Calculated properties

r2SCAN+U run on Cu₄MgTa₃O₁₂ [#146], temperature: 300 (remark: without scattering by spins) finished: lattice thermal conductivity along the most conductive direction at 300 K (BTE, r2SCAN+U) = 4.95 W m-1 K-1, r2SCAN+U BTE mean phonon thermal conductivity at 300 K neglecting phonon-isotope scattering = 4.58 W m-1 K-1, BTE-calculated LTC along the a axis at 300 K using r2SCAN+U = 4.36 W m-1 K-1, b-axis κL at 300 K from the phonon BTE with r2SCAN+U = 4.36 W m-1 K-1, lattice thermal conductivity along the c axis at 300 K (BTE, r2SCAN+U) = 4.95 W m-1 K-1